AlNi4Sr2Ge3 in P-4m2, neutral Ge vacancy (4-fold site), calculated in a cell of 30 atoms; HSE06; density of states within about 0.4 eV of the Fermi level: 0.491 states/eV per atom
NiCaSi2 in C2/c, As substitutional on Si (4-fold site), 1-in-16 replacement; r²SCAN; lattice constant a: 4.108 Å; lattice constant b: 16.69 Å; lattice constant c: 3.921 Å; mean distance from the doped site to its 4 nearest neighbours: 2.368 Å; change in volume per atom: 0.817 %
CaSb2F12 in P-1, 2D sheet, 2-layer slab; HISS+SOC; computed band gap: 8.78 eV
Zr3AlN in Cmcm; r²SCAN; volume: 17.5 Å³ per atom
AlMg4Ca5 in P4/mmm, (110) facet, 8.2 Å thick; r²SCAN; work function: 3.21 eV
Mo3Se2S2Te2 in Cm; r²SCAN+rVV10; mean distance from S to its 3 nearest neighbours: 2.420 Å; mean distance from Se to its 3 nearest neighbours: 2.533 Å
HgCd3S4 in Amm2; WC; bulk modulus: 71 GPa
Al3Y2Si2 in C2/m, (001) facet, 12.9 Å thick; r²SCAN+SOC; work function: 3.73 eV
B2 nickel monoaluminide; optB86b-vdW; density of states within about 0.4 eV of the Fermi level: 0.420 states/eV per atom
Y5PtTe4 in I4/mmm, (110) surface, 6.0 Å film; PBEsol; work function: 3.41 eV
Pt2YMg in Fm-3m, (110) facet, 7.0 Å thick; LDA (remark: doubtful: it includes the strain energy of another functional's geometry); surface energy: 1.42 J/m²
FeCo2Si in Fm-3m, Pt substitutional on Si, 1-in-8 replacement; PBEsol (remark: doubtful: two programs disagree under PBEsol); density of states within about 0.4 eV of the Fermi level: 0.961 states/eV per atom; net spin moment of the cell: 41.22 μB
pyrochlore indium germanate, B substitutional on Ge, 1-in-8 replacement; PBEsol; net spin moment of the cell: 1 μB; largest spin moment on one atom: 0.274 μB
BaPt3 in R-3m, (11-20) surface, 9.1 Å film; HSEsol+SOC; work function: 3.81 eV
HPb2PF10 in P-1, Sb substitutional on Pb, 1-in-4 replacement; rVV10; net spin moment of the cell: 1 μB
Al3Ir2Mn in P4/mmm, (110) facet, 8.3 Å thick; r²SCAN; density of states within about 0.2 eV of the Fermi level: 0.452 states/eV per atom; spin polarisation near the Fermi level: -17.04 %; largest spin moment on one atom: 4.147 μB